DFT results

At the PBE level, Cs2AgSbI6 [No. 123] shows a lattice constant a of 6.054 Å, a lattice constant c of 12.43 Å, a density of 4.581 g/cm³, a mean distance to the nearest neighbour of 3.225 Å, a shortest distance from Sb to its first shell of neighbours of 3.020 Å and a longest distance from Sb to its first shell of neighbours of 3.027 Å.
According to PBE, SnSi3 [No. 115] has a calculated band gap of 0.25 eV.